Calculated properties

Mo5Pt2Cd intermetallic in #123 by a learned potential, which relaxed it where DFT didn't -> volume, as a learned potential alone relaxes it 15.90 Å³ per atom, formation energy, as a learned potential alone relaxes it -0.036 eV per atom, energy above rivals, as a learned potential alone relaxes it 159 meV per atom
LuRh2Be3 in P6/mmm by a learned potential, which relaxed it where DFT didn't -> volume, as a learned potential alone relaxes it 13.15 Å³ per atom, formation energy, as a learned potential alone relaxes it -0.558 eV per atom, energy above rivals, as a learned potential alone relaxes it 95 meV per atom
KLaWH9 in P-6m2 by a learned potential, which relaxed it where DFT didn't -> volume, as a learned potential alone relaxes it 11.32 Å³ per atom, formation energy, as a learned potential alone relaxes it -0.209 eV per atom, energy above rivals, as a learned potential alone relaxes it 72 meV per atom
magnesium iridium aluminum silicide (Mg3IrAl3Si2) in #189 by a learned potential, which relaxed it where DFT didn't -> volume, as a learned potential alone relaxes it 16.92 Å³ per atom, formation energy, as a learned potential alone relaxes it -0.363 eV per atom, energy above rivals, as a learned potential alone relaxes it 55 meV per atom
Zn2Si2P2O11 in C2 by a learned potential, which relaxed it where DFT didn't -> volume, as a learned potential alone relaxes it 14.13 Å³ per atom, formation energy, as a learned potential alone relaxes it -2.623 eV per atom, energy above rivals, as a learned potential alone relaxes it 26 meV per atom
Ca2CuGaTe in R3m by a learned potential, which relaxed it where DFT didn't -> volume, as a learned potential alone relaxes it 25.16 Å³ per atom, formation energy, as a learned potential alone relaxes it -0.838 eV per atom, energy above rivals, as a learned potential alone relaxes it 129 meV per atom
lutetium rhodium beryllium silicide (LuRhBeSi2) in #129 by a learned potential, which relaxed it where DFT didn't -> volume, as a learned potential alone relaxes it 14.99 Å³ per atom, formation energy, as a learned potential alone relaxes it -0.709 eV per atom, energy above rivals, as a learned potential alone relaxes it 60 meV per atom
ScBe intermetallic in #221 by a learned potential, which relaxed it where DFT didn't -> volume, as a learned potential alone relaxes it 15.81 Å³ per atom, formation energy, as a learned potential alone relaxes it -0.069 eV per atom, energy above rivals, as a learned potential alone relaxes it 46 meV per atom
YPdAuPb intermetallic in #216 by a learned potential, which relaxed it where DFT didn't -> volume, as a learned potential alone relaxes it 20.37 Å³ per atom, formation energy, as a learned potential alone relaxes it -0.670 eV per atom, energy above rivals, as a learned potential alone relaxes it 65 meV per atom
Ti2Ge2SbSe in P4mm by a learned potential, which relaxed it where DFT didn't -> volume, as a learned potential alone relaxes it 17.79 Å³ per atom, formation energy, as a learned potential alone relaxes it -0.599 eV per atom, energy above rivals, as a learned potential alone relaxes it 66 meV per atom
RbNaGa2As2 in P-6m2 by the learned potential PET-MAD, at its own relaxed structure and not DFT's -> volume, as a learned potential alone relaxes it 24.39 Å³ per atom, formation energy, as a learned potential alone relaxes it -0.481 eV per atom, energy above rivals, as a learned potential alone relaxes it 32 meV per atom
Li4Ba3Si2Bi2 in #71 by a learned potential, which relaxed it where DFT didn't -> volume, as a learned potential alone relaxes it 27.03 Å³ per atom, formation energy, as a learned potential alone relaxes it -0.661 eV per atom, energy above rivals, as a learned potential alone relaxes it 64 meV per atom
yttrium zirconium sulfide (YZr2S3) in #194 by a learned potential, which relaxed it where DFT didn't -> volume, as a learned potential alone relaxes it 18.37 Å³ per atom, formation energy, as a learned potential alone relaxes it -1.859 eV per atom, energy above rivals, as a learned potential alone relaxes it 162 meV per atom